Simulation summary

According to a mean-field microkinetic model on r2SCAN+rVV10//rev-vdW-DF2 (worse than guessing on published processes), thermal ALD of Ti5Si3 on Si/Ti-terminated Ti5Si3(0001) from TiF4, then Si3H8 (doses: 10 Pa for 2 s then 100 Pa for 10 s, with 5 s purges) (remark: this model missed its lab check; some by-products' volatility is assumed; no growth of Ti5Si3, with solid TiF3 favoured; that may be false, as this functional puts deposition too far uphill) has a net Si growth per cycle (100 °C) of 0.00 atoms/nm² and a net Ti growth per cycle (100 °C) of 0.00 atoms/nm². According to a mean-field microkinetic model on optB88-vdW//rev-vdW-DF2 (worse than guessing on published processes), thermal TiSi2 ALD on Si-terminated C49-TiSi2(021) (a < c < b) using TiI4/SiH3CH3 cycles (doses: 10 Pa for 2 s then 100 Pa for 10 s, with 5 s purges) (remark: this model missed its lab check; saturation is unsure, as dense layers rebuild the surface; no growth of TiSi2, with solid C favoured; that may be false, as this functional puts deposition too far uphill) has a net Si growth per cycle (400 °C) of 0.00 atoms/nm² and a net Ti growth per cycle (400 °C) of 0.00 atoms/nm². According to a mean-field microkinetic model on optB88-vdW//rev-vdW-DF2 (worse than guessing on published processes), thermal ALD of ZrSi2 on Si-terminated ZrSi2(021) (axes c < a < b) from ZrBr4, then Si3H8 (doses: 10 Pa for 2 s then 100 Pa for 10 s, with 5 s purges) (remark: this model missed its lab check; some by-products' volatility is assumed; no growth of ZrSi2; that may be false, as this functional puts deposition too far uphill) has a net Si growth per cycle (100 °C) of 0.00 atoms/nm², a net Zr growth per cycle (100 °C) of 0.00 atoms/nm², a net Si growth per cycle (200 °C) of 0.0069 atoms/nm², a net Zr growth per cycle (200 °C) of 0.00 atoms/nm², a net Si growth per cycle (300 °C) of 0.12 atoms/nm² and a net Zr growth per cycle (300 °C) of 0.060 atoms/nm².